## Mo (Im-3m), pair of substitutional Cu and Cl atoms on the Mo sublattice, 108-site cell, d = 2.40 Å (sites 2.73 Å apart), no host neighbours in common
r2SCAN meta-GGA results
shortest Cl-Mo interatomic distance: 2.57 Å
off-center displacement of Cl: 0.61 Å